First-principles data

compound & space group & case & method & remark & result \\
\hline
molybdenite (molybdenum disulphide) & No. 194 & Nb$_\text{Mo}$–H$_\text{i}$, 2H polytype, at the measured lattice, charge 0, Cs symmetry & r2SCAN & the structure may be metastable in r2SCAN & bond length r(H–S) in the defect centre 1.359 angstrom; net integrated spin magnetization 0 μB \\
diamond cubic silicon & - & Cd$_\text{i}$, charge +2, atom: Cd with 10 Si at 2.53 to 2.82 Å, part of the defect & r2SCAN ΔSCF & such values missed their lab check, which had only other elements; one k-point can split like atoms by about 0.3 eV & Cd 3d BE shift due to initial-state effects, relative to the Cd-on-Si defect at q = -2 3.08 eV \\
InGaZnO$_{4}$ in the amorphous state & - & O atom (of a hydroxyl; neighbours Ga at 1.88 Å (which has 4 O), Ga at 2.06 Å (6 O), In at 2.57 Å (6 O); H at 1.015 Å; 1.01 Å from the defect) at interstitial H (charge -1; as a hydroxyl; nearest metals Ga at 2.4 Å, Ga at 2.5 Å, Ga at 2.7 Å, In at 2.8 Å and Ga at 2.9 Å) & LAK ΔSCF on r2SCAN geometries & a learned potential made the glass; it may ionize in a larger cell; metals trap two of the electrons, and in HSE06 such forms are almost never as stable as charge +1; without the cell's charged background, about 0.2 eV higher per unit of positive charge & O 1s core-level binding energy shift relative to the O average in the defect-free film 1.44 eV \\
reaction of adsorbed cyclo[C(CHCH)CHCHCHCH] with adsorbed O to adsorbed cyclo[C(CCH)CHCHCHCH] and OH on Mo(110) & - & - & rev-vdW-DF2 & not checked against measurements & ΔE of reaction with adsorbates at infinite separation 0.73 eV \\
removal of one fluorine atom from an isolated AlFBr molecule to leave AlBr & - & - & PBE0-D3(BJ)//ωB97X-D3(BJ) & not checked against measurements & 0 K bond dissociation energy 4.62 eV \\
amorphous SiO2 with 4.1 OH per nm² & - & tetrakis(dimethylamido)titanium adsorbed on a full inhibitor layer of bis(dimethylamino)dimethylsilane (bound by SiMe2(NMe2)2 + H* → SiC4H12N* + C2H7N; 2.1 per nm²), less one molecule per cell,, 1.45 nm² cell & rev-vdW-DF2//r2SCAN+rVV10 & not checked against measurements; one patch of a glass that a learned potential made; the reference layer relaxed to a lower form; the slab has a lower form & non-dissociative adsorption energy (negative if bound) -0.65 eV \\
Mo_2 on TiN(111) whose next N layer is fully replaced by O & - & lowest form found, unreacted with the surface & PBEsol & the same calculation in r2SCAN+rVV10 missed its lab check; an idealized termination & E$_{b}$/n relative to isolated adatoms (positive = attractive) -0.21 eV; energy to remove one atom from the cluster as an isolated adatom -0.43 eV; ΔE per atom relative to bulk metal 3.34 eV; binding energy per atom relative to free atoms (positive = bound) 3.77 eV \\
Al$_{2}$O$_{3}$ in the amorphous state & - & reaction Al-O + H2S → Al-SH + H-O of one molecule with one Al-O bond, at one 1.75 Å bond picked as typical, with the attacked Al bonded to 4 O, and the leaving O to 3 Al at angles of 123° and 132° to the bond, before the molecule comes & r2SCAN+rVV10 & a learned potential made the glass & atoms-in-molecules (AIM) charge on the Al undergoing attack 2.48 e; q$_{Bader}$(leaving O) -1.67 e \\
zinc-blende InP & F-43m & vacancy of In next to interstitial H, charge -2, C3v symmetry & RPBE at r2SCAN's lattice & - & H–P bond length at the defect (64-site supercell, single k-point) 1.425 angstrom \\
pristine W(110) & - & full inhibitor layer of (3-aminopropyl)triethoxysilane (bound by APTES → SiC7H18NO2* + C2H5O*), 1.48 nm² cell, 1.3 molecules per nm² & optB88-vdW//r2SCAN+rVV10 & r2SCAN+rVV10 missed its lab check on layers' densities and losses & average reaction energy per molecule -3.21 eV; reaction energy for reinstating the most weakly bound molecule in the layer -2.68 eV \\
the reaction Ti(C2H5)(CH3)Cl2* + H* → Ti(CH3)Cl2* + C2H6* on Al-terminated Al3Ti(110) & - & - & RPBE//rev-vdW-DF2 & this method puts whole depositions too far uphill & ΔE of reaction with adsorbates at infinite separation -0.82 eV \\
Zn$_{2}$SiO$_{4}$ in the amorphous state & - & reaction Si-O + H2O → Si-OH + H-O of one molecule with one Si-O bond, at one 1.6 Å bond picked for a low transition state, with the attacked Si bonded to 4 O, and the leaving O to 1 Si and 1 Zn at an angle of 109° to the bond & PBE0-D3(BJ) on r2SCAN+rVV10 geometries & the same calculation in r2SCAN+rVV10 missed its lab check on reaction energies; a learned potential made the glass; other bonds change too; the search is unsure in glasses with a metal & E(product) − E(empty glass) − E(free molecule) -0.62 eV \\
hexagonal SiC (silicon carbide) & No. 186 & lattice C atom given an initial recoil energy, 4H polytype, on one of the polytype's inequivalent sites, bonded to 4 Si, 192-atom cell at 0 K, kicked along [0.59 -1 0.41 -0.04], 34° from pointing at a bonded neighbour, on a line that passes 0.4 Å from the C atom 3.0 Å ahead, one trajectory after a recoil of 29.7 eV & PBEsol on r2SCAN geometries & not checked against measurements & maximum potential energy along the trajectory relative to the perfect crystal 23.70 eV \\
In in place of one Mo atom 1.5 Å below the Si-terminated Mo3Si(110) surface & - & In relaxes off the site & BEEF-vdW on rescaled rev-vdW-DF2 geometries & the same calculation in rev-vdW-DF2 missed its lab check on pure metals & substitutional incorporation energy (In source: gaseous InH$_{3}$ minus 3/2 H$_{2}$, Mo sink: crystalline Mo) -0.55 eV; E$_{seg}$ (vs. equivalent site 4.1 Å deep, negative when this site is preferred) -1.48 eV \\
Os2Al3 & I4/mmm & - & PBEsol + Boltzmann transport & the same calculation in r2SCAN missed its lab check & phonon-limited electrical resistivity along a at 373 K 13.4 μΩ cm; ρ$_{c}$(373 K), phonon-limited 55.2 μΩ cm; phonon-limited electrical resistivity at 373 K, averaged over directions 17.9 μΩ cm \\
reaction RhOCl(g) + e⁻ → RhO⁺(g) + Cl(g) + 2e⁻ & - & - & CCSD(T)//ωB97X-D3(BJ) & not checked against measurements; some of this molecule's thresholds have a large triples correction & thermochemical threshold E$_{th}$(0 K) 11.95 eV \\